Calculated properties

Ga2IrFe2RuTi2 (P-4m2, tetragonal) / DFT-LDA / magnetization M: 0.02 μB/atom
manganese cobalt aluminum boride (MnCoAlB2) (Amm2, orthorhombic), (0 1 0) surface, 7.2 Å slab / HSE06 hybrid DFT / magnetization M: 0.72 μB/atom
zirconium cobalt phosphide (ZrCo2P2) (I4/mmm, tetragonal) / HSE06 hybrid DFT / magnetization M: 0.31 μB/atom
mercury iridium chloride (HgIrCl6) (C2, monoclinic), freestanding sheet, 2-layer stack / rev-vdW-DF2 / magnetization M: 0.09 μB/atom